Q: What does HSE give for Pd replacing Zr in monoclinic zirconia (charge -3, spin 1/2, about C1 symmetry, nucleus: Zr with 7 O at 1.96 to 2.31 Å, 3.69 Å from the atom with the most spin) (remark: hardly checked against measurements for such a metal; the isotropic part is numerically unsure by about 3 MHz; the isotropic part lacks core polarization)?
A: The isotropic ⁹¹Zr hyperfine coupling a is -2.32 MHz.